Calculated properties

crystal; case; method; remark; solution energy (taking up α-cristobalite and giving off monoclinic HfO2) [eV per Si]
unsupported 6-cation-layer Hf0.5Zr0.5O2 (-111) slab cleaved from the monoclinic P21/c phase; Hf and Zr in alternate planes, with 2 H2O taken up on each face, doped with 1 Si for Hf per 44 Å² cell, dopants in the second cation layer at the face with the higher vacuum level before doping; r2SCAN+rVV10; not checked against measurements; 1.702